DFT results

| compound | space group | case | theory | remark | result | experimental value |
|---|---|---|---|---|---|---|
| (10-10) rhombohedral intermetallic Ru5Ni surface | R32 | 6.6 Å film | DFT-r2SCAN | - | nearest-neighbor distance averaged over all atoms 2.515 Å; slab thickness between the outermost nuclei 5.156 Å; minimum distance between any two atoms 2.461 Å | - |
| (110) orthorhombic iridium palladium silicide IrPdSi2 surface | Pmc21 | 9.0 Å film | DFT-HSE06 | - | mean density of states in a window of roughly ±0.2 eV centred on E_F 0.301 states/eV per atom | - |
| (100) tetragonal intermetallic Ti2Ni2Ga surface | P4/mbm | 10.0 Å film | r2SCAN+rVV10 | - | WF 3.9 eV | - |
| (110) cubic intermetallic Y2NiZn surface | Fm-3m | 9.7 Å film | DFT-HSE06 | - | mean density of states in a window of roughly ±0.2 eV centred on E_F 0.602 states/eV per atom | - |
| FrRb4H5 | Immm | - | DFT-HSE06 | - | volume per atom 29 Å3/atom | - |
| NaC2O2 | P21/c | N substituting for O (4-fold site), 6.25% N | TM | - | total magnetization of the cell 1 μ_B; maximum local spin moment 0.395 μ_B | - |
| orthorhombic lanthanum oxide LaO3 | Cmcm | - | rMS-RPBEl | - | mean density of states in a window of roughly ±0.2 eV centred on E_F 0.154 states/eV per atom | - |
| IrCuZnGa | I-4m2 | - | TM | - | mean density of states in a window of roughly ±0.2 eV centred on E_F 0.308 states/eV per atom; average Fermi velocity 7.245 10⁵ m/s | - |
| Bi2Te3 | Pnma | - | MACE-MPA-0+D3(BJ) (machine-learned potential) | - | ΔE_f -0.2 eV atom⁻¹ | Bi2Te3 (R-3m): formation enthalpy -77.4 kJ/mol (298 K) |
| InCu3O2 | Cmce | (010) surface, 11.0 Å film | DFT-r2SCAN | - | ionisation energy 4.8 eV | - |
| Tl3WO3F3 | R3 | - | DFT-HSE06 | doubtful: it relaxed to a cell whose proportions differ from the given one's by over 8% | median of the optical transition energies 8.063 eV | - |
| CoPt2Cu4 | Immm | - | DFT-PBEsol | - | ΔE_f 0.0 eV atom⁻¹ | - |